[HSE06] body-centered tetragonal Sn(101) slab in I4/mmm, No. 139, 15.4 Å thick (remark: doubtful: it includes the strain energy of another functional's geometry): specific surface energy = 0.4 J m⁻² [lab value: Sn (I41/amd): mean surface energy = 0.68 J/m² (at the melting point)]
[rev-vdW-DF2] Ga2Ge2TeS in P2/m, No. 10: mean interatomic distance between tellurium and its 3 nearest neighbouring atoms = 2.684 Å, mean interatomic distance between sulfur and its 3 nearest neighbouring atoms = 2.414 Å
[HSE06] D022 VAl3 in I4/mmm, No. 139, lead at the aluminum position (site 1 of 2), 1/27 substitution: substitutional energy = 2.6 eV
[r²SCAN] zeta-Ti4N3, oxygen at the nitrogen position (site 2 of 2), 1/12 substitution (remark: doubtful: the average over energy may be far from the value at the Fermi level itself, and can even change the other way): electronic density of states near the Fermi level (within about 0.4 eV) = 0.455 states/eV per atom
[optB86b-vdW] α-cristobalite GeO2(101) slab, 8.2 Å thick: CBM depth below vacuum = 5.2 eV
[SCAN+rVV10] La2PdSi3 in Fmmm, No. 69, calcium at the lanthanum position (next to 4 Pd and 8 Si), 1/8 substitution: electronic density of states near the Fermi level (within about 0.4 eV) = 0.391 states/eV per atom
[r²SCAN] MoVS4, iodine at the sulfur position (next to 2 Mo and 1 V) in a sheet, 1/24 substitution: cell parameter a = 3.199 Å, cell length b = 5.560 Å, vertical distance between the top and bottom atoms = 3.610 Å, average of the 3 shortest interatomic distances from the doping site = 2.781 Å, change in the in-plane area per atom = 0.817 %
[PET-MAD-S 1.6 (machine-learned potential)] TaRh2Ga in P4/mmm, No. 123: VRH shear modulus G = 91.91 GPa, E_Hill = 240.0 GPa, elastic stiffness constant C11 = 339.9 GPa, elastic stiffness constant C12 = 113.8 GPa, elastic stiffness constant C13 = 157.8 GPa, elastic stiffness constant C33 = 313.9 GPa
[HISS] Re2SSe3 in P-1, No. 2: calculated energy band gap = 1.9 eV
[r²SCAN] Hf2Ti3CN4(110) slab in I4mm, No. 107, 8.7 Å thick: average nearest-neighbor distance = 2.075 Å, film thickness (nucleus to nucleus) = 6.731 Å, shortest nearest-neighbor distance = 1.939 Å
[r²SCAN] CoPt2Cu2(11-20) slab in R3m, No. 160, 4.0 Å thick: magnetic moment per atom = 0.6 Bohr magnetons per atom
[HSE06] ScAgGa in P-62m: electronic density of states near the Fermi level (within about 0.2 eV) = 0.241 states/eV per atom
[r²SCAN] B5N4P in I-4m2, No. 119: atomic volume = 7 Å³ per atom
[r2SCAN+D3(BJ)] C7NH3Se in P1, No. 1: formation energy per atom = 0.1 eV/atom
[HSE06] Ta2Ti3Pt3 in Cmmm (remark: doubtful: it includes the strain energy of another functional's geometry): formation energy per atom = -0.7 eV/atom
[r2SCAN+rVV10] Sc3Rh2(0001) slab in P-3m1, No. 164, 16.6 Å thick: calculated energy band gap = 0.0 eV
[PET-OMAD-S+D3(BJ) (machine-learned potential)] SbH4I in P4/nmm, No. 129: elastic stiffness constant C44 = 11.27 GPa, Γ-point frequency of the computational cell's topmost phonon branch = 1780 cm^-1, Poisson's ratio from the Hill-averaged bulk and shear moduli = 0.295
[PBEsol] Mn2GaGe in I4mm, No. 107: aggregate shear-wave velocity VS = 3.633 km/s, θD from elastic constants = 509.2 K, spin polarization near the Fermi level = -24.63 %
[BEEF-vdW] NbVMn2, slab model of the (110) surface, thickness ~10 Å, Re replacing the outermost Mn atoms: electronic density of states near the Fermi level (within about 0.2 eV) = 0.824 states/eV per atom
[r²SCAN] CuIn2Se3Cl in P1, No. 1: cell parameter a = 5.705 Å, cell length b = 5.902 Å, cell length c = 7.024 Å
[PBEsol] Ta2SnO6 in C2/m: aggregate shear-wave velocity VS = 2.504 km/s, θD from elastic constants = 342.4 K
[HSE06] MgScRhPd(110) slab in F-43m, No. 216, 4.5 Å thick: calculated energy band gap = 0.0 eV
[MACE-MPA-0 (machine-learned potential)] NiCo2Si2 in Pmma, No. 51: formation energy per atom = -0.4 eV/atom
[PET-OMat-S (machine-learned potential)] Co2Cu2In2BiSb in Pm: compression modulus = 88 GPa